Simulation summary

The aluminum–fluorine complex ($\mathrm{Al_{La}}$–$\mathrm{F_{O}}$) in hexagonal lanthanum oxide (charge +1, on the O site with 6 La at 2.73 Å, atom: Al with 4 O at 1.80 to 1.81 Å, part of the defect) was studied in r2SCAN ΔSCF (remark: such values missed their lab check, which had only other elements), where its Al 2p BE shift referenced to the aluminum-on-lanthanum defect with charge 0 equals 0.08 eV, its initial-state Al 2p binding-energy shift with respect to the Al_La defect with charge 0 equals 0.08 eV and its final-state contribution to the Al 2p core-level shift relative to Al on the La site in charge state 0 equals 0.00 eV.
Within HSE06 ΔSCF on r2SCAN+rVV10 geometries, an O atom (bonded to H and O; accepting an H bond from O, donating an H bond to O) of intact adsorbed H2O2 on hydroxyl-covered monoclinic HfO$_2$(001) with a bridging OH density of 7.6 × 10¹⁴ cm⁻² (coverage = 0.95/nm2) (remark: not checked against measurements; less sure, as electrons probably drifted into a level that the hole pulls down) is found to have a chemical shift ΔE$_b$ of the O 1s photoelectron line, referred to O attached to H and a second O in gas-phase H$_2$O$_2$ of -2.15 eV.
Within r2SCAN+rVV10, a top Al atom (originally bonded to 5 F) carrying 1 CH3COO (the surface has 1 F fewer) on α-AlF$_3$(01$\bar{1}$2) (CN = 5 site) (in-plane supercell area: 1.92 nm2) is found to have an Al Bader charge of 2.66 e, a net Bader charge of all ligands of -0.83 e, an Al atom outward displacement of 0.18 Å, a minimum bond length of the Al atom to the surface of 1.79 Å and a number of surface bonds retained by the Al atom of 5.
Within RPBE on rescaled PBEsol geometries, adsorbed Cl* on the (111) facet of cubic aluminum (space group Fm$\bar{3}$m, cubic) (unreconstructed stepped (332) surface with 13.1 Å wide terraces separated by close-packed, {111}-microfaceted B steps, one Cl every 8.5 Å along the step direction) (remark: the same calculation in r2SCAN+rVV10 missed its lab check) is found to have a terrace-to-step segregation energy (lowest-energy site on each, positive for enrichment at steps) of 0.36 eV, a shift in step-edge energy per unit length for terrace-to-step transfer of chlorine of -42 meV/Å, a base-10 logarithm of the occupation of the most favourable step site relative to the most favourable terrace site (dilute Boltzmann approximation, 25 °C) of 6.1, a base-10 logarithm of the occupation of the most favourable step site relative to the most favourable terrace site (dilute Boltzmann approximation, 200 °C) of 3.8 and a base-10 logarithm of the occupation of the most favourable step site relative to the most favourable terrace site (dilute Boltzmann approximation, 400 °C) of 2.7.
an isolated Pd adatom on the bare InAs(110) surface was studied in DFT (PBEsol) (remark: the same calculation in r2SCAN+rVV10 missed its lab check on barriers; the adatom is metastable, as it's lower once it enters or rearranges the surface; it may sink or react before it hops; it lies within the top layers, so is no ordinary adatom), where its lowest hopping diffusion barrier equals 0.277 eV and its ΔE$_{hop}$, second easiest direction equals 1.237 eV.
tetragonal (P42/nmc) Hf$_{0.5}$Zr$_{0.5}$O$_2$ co-doped with 3.12 at.% Al and 3.12 at.% P (cation basis) (σ = 0, single SQS configuration, Hf$_{15}$Zr$_{15}$AlPO$_{64}$) was studied in DFT (PBEsol) (remark: the same calculation in r2SCAN+rVV10 missed its lab check; the tetragonal cell is distorted, and is tetragonal only on average; the cell is held, and may deform if free), where its average clamped static dielectric constant equals 42.4, its lowest principal static dielectric constant at constant strain equals 22.6, its middle eigenvalue of the static dielectric tensor at fixed strain equals 50.0 and its largest principal static dielectric constant at fixed strain equals 54.7.
The band of the N-C stretch of CH3 bonded to N (mixed with the C-C stretch of CH3 bonded to C; the 3rd highest in wavenumber of 3 such; 3 modes per cell) at the reacting site after the step Hf(NEtMe)4 → Hf(NEtMe)3* + NEtMe* on bare buckled-dimer Ge(100)-p(2×2) surface (slab model with a cell area of 1.3 nm²) was studied in r2SCAN+rVV10 (remark: the product may have lower forms), where its ω$_{harm}$ (lowest mode of the band) equals 983 1/cm and its harmonic wave number of the uppermost mode in the band equals 1012 1/cm.
Within optB88-vdW//rev-vdW-DF2, the reaction HfH(cyclo[CCHCHCHCH])CpCl* → HfHCpCl* + cyclo[CCHCHCHCH]* on Hf/N-terminated HfN(100) (remark: this method puts whole depositions too far uphill) is found to have an energy of reaction with all species adsorbed separately of 0.62 eV.
Within r2SCAN meta-GGA, O vacancy with added N near the amorphous La$_2$O$_3$/amorphous SiO$_2$ interface (depth in a-La$_2$O$_3$ = 1.8 Å, relative to interface 1) (remark: one site in one model; the defect moves or rebonds away from this site; a lower structure may be missing; includes a wider rearrangement of the stack; not checked against measurements) is found to have a binding energy of N relative to a free N atom (positive if bound), charge state +2 before and after binding of 2.43 eV.
The germanium–sulfur complex ($\mathrm{Ge_{Si}}$–$\mathrm{S_{C}}$) in 4H-silicon carbide (space group P6$_3$mc, hexagonal) (on the C h site and the Si h site, net spin polarization 1 μB in the +1 charge state and 0 μB in the 0 charge state) was studied in DD-r2SCAN (remark: the pair isn't bound at some charges; from an extrapolated curve; such barriers missed their lab check, and real ones can be far lower), where its ΔE$_b$ for hole capture, q = 0 (classical, from potential energy curves along the configuration coordinate) equals 2.42 eV.
Within HSE06 on r2SCAN+rVV10 geometries, hexagonal wurtzite AlN with a cation-site Hf fraction of 2.08% and an anion-site C fraction of 2.08% (zero pressure, single Al$_{47}$HfCN$_{47}$ SQS realization, uniform (no nucleation or domain walls) switching through the layered hexagonal structure) is found to have a calculated E$_{gap}$ (at the transition state) of 4.5 eV.
P on Si's site next to a vacancy of Si in zinc-blende SiGe (space group F-43m) (an ordered alloy, net spin 0 μB at charge +1 and 1 μB at charge 0) was studied in HSE06 hybrid DFT (remark: the same atoms are lower as another defect; the spin is unsure; such energies were too low in their lab check), where its E$_{em}$ for electron capture at q = +1 (vertical, if radiative) equals 0.82 eV, its E$_{abs}$ for electron photoemission to the conduction band from q = 0 (vertical) equals 1.03 eV, its classical (Franck-Condon) emission energy for radiative hole capture at charge 0 equals 0.06 eV and its vertical valence-band-to-defect transition energy, initial charge +1 equals 0.27 eV.
CHC(C)NH(ads) on CoSi$_2$(110) with Co/Si termination was studied in rev-vdW-DF2, where its total net Bader charge summed over the adsorbate atoms equals -2.88 e, its ΔΦ upon adsorption (1 adsorbate per 1.21 nm²) equals -0.34 eV and its largest harmonic frequency of the adsorbed species equals 3344 1/cm.
gaseous Ti(CF3)4 (name: tetrakis(trifluoromethyl)titanium) was studied in ωB97M-V//ωB97X-D3(BJ) (remark: not checked against measurements), where its EA (vertical) equals 3.41 eV, its electron affinity (adiabatic) equals 4.13 eV and its anion vertical detachment energy equals 4.66 eV.
A Ga atom (bonded to 5 O; to 4 O without the defect; 3.54 Å from the defect) at interstitial H (charge -1; as H on metal; nearest metals Ga at 1.6 Å, Zn at 2.3 Å, Zn at 2.4 Å, Ga at 2.7 Å and Zn at 3.1 Å) in amorphous In-Ga-Zn-O (In:Ga:Zn = 1:3:2) was studied in HSE06 on r2SCAN geometries (remark: such values missed their lab check; a learned potential made the glass; usually not the lowest form at this charge), where its nuclear quadrupole coupling constant C_Q of ⁷¹Ga equals -13.0 MHz.
Al on Si's site next to Ga on Si's site in diamond cubic Si (space group Fd-3m) (net spin 1 μB at charge -1 and 0 μB at charge -2) was studied in DD-r2SCAN + one-dimensional multiphonon theory with HSE06 coupling (remark: the pair isn't bound at some charges; such values missed their lab check badly, and real capture can be far faster), where its direct nonradiative multiphonon electron capture cross section at room temperature, initial charge state -1 equals 9.9e-18 cm².
Within PBEsol on r2SCAN geometries, an extra Y atom in amorphous Ni55W45 (relaxed from the largest voids, mean over sites) (remark: the same calculation in r2SCAN missed its lab check; a learned potential made the glass; other atoms move most in some hops; single hops understate the barrier to diffusion) is found to have a minimum single-hop barrier of 2.36 eV.
Within r2SCAN+rVV10, a bilayer of BiTeBr (Te-Bi-Br from the bottom) on BiTeBr (Br-Bi-Te from the bottom) in AcB AcB stacking (stacking order: bottom → top, anions: uppercase) (remark: not checked against measurements) is found to have a relative stacking energy, referenced to AcB CbA of -11.51 meV per unit cell, a vertical distance between the nearest atomic planes of adjacent layers of 3.232 Å, an interlayer shear mode of rigid layers of 13.7 1/cm and a layer-breathing mode (LBM) frequency for rigid layers of 21.0 1/cm.
Within r2SCAN meta-GGA, an O atom (bonded to 1 In and 2 Ga; 3.27 Å from the defect) at interstitial H (charge -1; as H on metal; nearest metals Ga at 1.7 Å, In at 1.9 Å, Ga at 3.0 Å, Ga at 3.3 Å and In at 3.3 Å) in amorphous In-Ga-O with In:Ga = 1:2 (remark: not checked against measurements; a learned potential made the glass; usually not the lowest form at this charge; without the cell's charged background, about 0.2 eV higher per unit of positive charge; with the core hole its sign may differ) is found to have an O 1s binding energy shift in the initial-state approximation, relative to the O mean in the pristine film of -0.40 eV and an initial-state oxygen 1s core-electron binding energy minus that of the same atom without the defect of -0.17 eV.
an N vacancy plus F close to the interface between Si$_3$N$_4$ and a polar face of GaN (3.4 Å into amorphous Si$_3$N$_4$ from interface 1 (Ga face, (0001), of GaN)) was studied in TASK (remark: one site in one model; the same calculation in HSE06 missed its lab check), where its E$_t$ − E$_v$ (+2/0), GaN equals 1.85 eV.
Within RPBE//r2SCAN+rVV10, the removal of one surface atom as H2O(g) on hydroxylated bixbyite Y2O3(111), with 3.1 bridging OH per nm², after adsorbing 4.1 HCl per nm² (1.94 nm² cell) (remark: not checked against measurements; a rebuilt layer, which a real surface needn't reach; an upper bound) is found to have a lowest removal energy found among the sites, with any ligands supplied by the surface of 0.34 eV.
Within HSE06 hybrid DFT, copper on the germanium site in tetragonal germanium dioxide (M$_{tot}$ = 4 μ_B at q = +1, M$_{tot}$ = 3 μ_B at q = 0) (remark: from an extrapolated curve; such barriers missed their lab check, and real ones can be far lower) is found to have a classical electron trapping barrier from configuration-coordinate potential energy curves, defect charge +1 before capture of 1.60 eV, a non-radiative electron-capture barrier by Marcus theory, starting from charge state +1 of 1.72 eV, a ΔE$_b$ for hole capture, q = 0 (classical, from potential energy curves along the configuration coordinate) of 0.23 eV and a nonradiative hole capture barrier in the Marcus approximation, charge state 0 before capture of 0.23 eV.
Vanadium diffusion by exchange with a vacancy in hexagonal molybdenum phosphide (space group P$\bar{6}$m2, hexagonal) (Mo-site substitutional–vacancy pair, vacancy also on the Mo site) was studied in RPBE on r2SCAN geometries (remark: not checked against measurements), where its E$_b$(solute–vacancy), with E$_b$ > 0 for attraction equals 0.00 eV.
the reaction cyclo[C(CH(CH2)(CH3))CHCHC(CH3)CHCH]* + O* → cyclo[C(C(CH2)(CH3))CHCHC(CH3)CHCH]* + OH* on Ru(10-15) was studied in harmonic transition-state theory on RPBE//rev-vdW-DF2 (remark: a lower path, on which other bonds change too, may exist), where its log10 of the forward rate coefficient in s⁻¹ per surface site at 200 °C, for unit coverages of the reactants equals -9.8, its log10 of the forward rate coefficient in s⁻¹ per surface site at 300 °C, for unit coverages of the reactants equals -5.9, its log10 of the forward rate coefficient in s⁻¹ per surface site at 400 °C, for unit coverages of the reactants equals -3.1 and its log10 k$_b$ (s⁻¹ per site, unit coverages) at 300 °C equals -7.2.